ScNiGa₂ in Cmcm, no. 63 | DFT (PBEsol) | DOS within ~0.2 eV of E_F 0.392 states/eV per atom
Co₄Ga₃Ge in P4/mmm, no. 123 | DFT (PBEsol) | DOS within ~0.2 eV of E_F 0.553 states/eV per atom | spin polarisation of the electronic states near the Fermi level 32.93 % | Hill-averaged shear modulus G_H 62.64 GPa | Young's modulus (Voigt–Reuss–Hill average) 169.6 GPa | C11 247.4 GPa | C12 169.3 GPa
HfV₃C₄ in R3̄m, no. 166, (112̄0) slab, film thickness 7.5 Å | r2SCAN meta-GGA | DOS within ~0.2 eV of E_F 0.442 states/eV per atom
Ti₆InSb₂ in P6̄2m, no. 189, (101̄0) slab, film thickness 12.5 Å | r2SCAN meta-GGA | DOS within ~0.2 eV of E_F 1.172 states/eV per atom
AuCu2Zn, (100) film, about 8 Å thick, with Ag for the outermost Au | vdW-DF-cx (remark: doubtful) | DOS within ~0.2 eV of E_F 0.293 states/eV per atom
Mg₂Sc₂Ir₄B in I4/mmm, no. 139 | DFT (PBEsol) | DOS within ~0.2 eV of E_F 0.299 states/eV per atom | Hill-averaged shear modulus G_H 55.25 GPa | Young's modulus (Voigt–Reuss–Hill average) 149.0 GPa | C11 292.5 GPa | C12 75.39 GPa | C13 124.6 GPa
Mg₂ZnSi, film with its surfaces parallel to the (010) planes, ~8 Å thick, indexed on the ordered crystal's axes, outermost Mg replaced by Ca | DFT (PBEsol) | DOS within ~0.2 eV of E_F 0.487 states/eV per atom
VCrFeSi in F4̄3m, no. 216, (110) slab, film thickness 8.0 Å | r2SCAN meta-GGA (remark: doubtful) | DOS within ~0.2 eV of E_F 0.591 states/eV per atom | spin polarisation of the electronic states near the Fermi level -20.22 % | maximum atom-resolved spin moment 3.221 Bohr magnetons
Y₈FeGa₂ in C2/m, no. 12, (100) slab, film thickness 8.5 Å | DFT (PBEsol) | DOS within ~0.2 eV of E_F 0.866 states/eV per atom
ErV2Ga4 in I4/mmm | DFT (PBEsol) | DOS within ~0.2 eV of E_F 1.545 states/eV per atom | spin polarisation of the electronic states near the Fermi level -64.17 % | maximum atom-resolved spin moment 2.580 Bohr magnetons
Hf2ZrC2N in P3m1, (11-20) surface, 9.8 Å film | DFT-LDA | DOS within ~0.2 eV of E_F 0.323 states/eV per atom
V₄Ni₂P₃, film with its surfaces parallel to the (010) planes, ~10 Å slab cut parallel to {10-10} of the hexagonal parent structure, with W occupying the outermost V sites | HSE06 hybrid DFT | DOS within ~0.2 eV of E_F 0.361 states/eV per atom
MgScIrNi in F-43m, (110) surface, 4.4 Å film | vdW-DF3-opt2 | DOS within ~0.2 eV of E_F 0.449 states/eV per atom
Hf3VS4Se4 in Pm, sheet, 1 layer | r2SCAN meta-GGA | DOS within ~0.2 eV of E_F 0.160 states/eV per atom | spin polarisation of the electronic states near the Fermi level 75.48 % | maximum atom-resolved spin moment 1.236 Bohr magnetons
Pt₅Au in P4/mmm, no. 123, (110) slab, film thickness 9.9 Å | HISS (remark: doubtful) | DOS within ~0.2 eV of E_F 0.847 states/eV per atom
Sr2PtIn6 in P-3m1 | HSE06 hybrid DFT (remark: doubtful) | DOS within ~0.2 eV of E_F 0.494 states/eV per atom